Simulation summary

Magnesium substituting for tin in cassiterite (SnO<sub>2</sub>) (charge -1, spin 1/2, about Cs symmetry, nucleus: Sn with 6 O at 2.06 to 2.07 Å, 4.82 Å from the atom with the most spin, mean of 2 alike) was studied in DFT-HSE06, where its net spin within the atom's Voronoi cell equals 0.000 electrons.
Ge on Si's site next to O on N's site in beta-Si3N4 (P63/m) (charge 0, spin 1/2, on the N site with 3 Si at a mean 1.73 Å, about Cs symmetry, nucleus: Si with 4 N at 1.71 to 1.76 Å, 2.78 Å from the atom with the most spin, mean of 2 alike) was studied in PBEsol on HSE06 geometries (remark: this charge is never the stable one), where its net spin within the atom's Voronoi cell equals 0.004 electrons.